Li$_{6}$WN$_{4}$ [P4$_{2}$/nmc, No. 137], mobile holes (h⁺) | r2SCAN with spin–orbit coupling | thermoelectric power (TEP) at 300 K with doping of 1e+18 per cubic centimetre 605 μV/K | thermoelectric power (TEP) at 300 K with doping of 1e+19 per cubic centimetre 407 μV/K | thermoelectric power (TEP) at 300 K with doping of 1e+20 per cubic centimetre 219 μV/K | thermoelectric power (TEP) at 300 K with doping of 1e+21 per cubic centimetre 100 μV/K